{"compound": "Sr2RuH6", "space_group": "Fm-3m", "system": "(110) surface, 10.6 Å film", "method": "HSE06", "electron affinity χ [eV]": 1.7}
{"compound": "TlHF2", "space_group": "I4/mcm", "system": "(100) surface, 8.8 Å film", "method": "PBEsol", "electron affinity χ [eV]": 3.3}
{"compound": "rhombohedral NaN3(10-10) slab", "system": "8.4 Å slab", "method": "rMS-RPBEl", "electron affinity χ [eV]": 2.0}
{"compound": "SnS(001) slab", "space_group": "P4/nmm, No. 129", "system": "11.5 Å slab", "method": "HSE06", "electron affinity χ [eV]": 3.2, "observed": "SnS (Pnma): electron affinity 3.65 eV (single crystal, 300 K, XPS and IPES)"}
{"compound": "In5P2As3", "space_group": "C2", "system": "(100) surface, 19.0 Å film", "method": "PBEsol", "electron affinity χ [eV]": 4.1}
{"compound": "zinc blende ZnPo(110) slab", "system": "20.0 Å slab", "method": "PBEsol", "electron affinity χ [eV]": 4.3}
{"compound": "TeSe5(100) slab", "space_group": "C2, No. 5", "system": "15.8 Å slab", "method": "LDA", "electron affinity χ [eV]": 5.3}
{"compound": "CuSe2Cl", "space_group": "P2_1/c, No. 14", "system": "isolated sheet, 5 ML", "method": "r2SCAN+D3(BJ)", "electron affinity χ [eV]": 5.0}
{"compound": "Ca2Pb(100) slab", "space_group": "Pnma, No. 62", "system": "18.4 Å slab", "method": "PBEsol", "electron affinity χ [eV]": 2.5}
{"compound": "LuNbO4(110) slab", "space_group": "C2/m, No. 12", "system": "11.3 Å slab", "method": "r2SCAN", "electron affinity χ [eV]": 2.8}
{"compound": "Sn2HgS3(100) slab", "space_group": "I4/mmm, No. 139", "system": "7.9 Å slab", "method": "MVS", "electron affinity χ [eV]": 3.4}
{"compound": "CaGe2As2", "space_group": "R-3m", "system": "sheet, 1 layer", "method": "r2SCAN", "electron affinity χ [eV]": 3.6}
{"compound": "Li2BaSrSb2(11-20) slab", "space_group": "P-3m1, No. 164", "system": "7.2 Å slab", "method": "r2SCAN", "electron affinity χ [eV]": 2.5}
{"compound": "BaMgSi(010) slab", "space_group": "Pnma, No. 62", "system": "11.9 Å slab", "method": "PBEsol", "electron affinity χ [eV]": 2.9}
{"compound": "CuNiSbS3(010) slab", "space_group": "P2_12_12_1, No. 19", "system": "7.4 Å slab", "method": "HSE06", "electron affinity χ [eV]": 4.7}
{"compound": "PbHfO3(110) slab", "space_group": "C2/m, No. 12", "system": "11.2 Å slab", "method": "HSE06", "electron affinity χ [eV]": 2.0}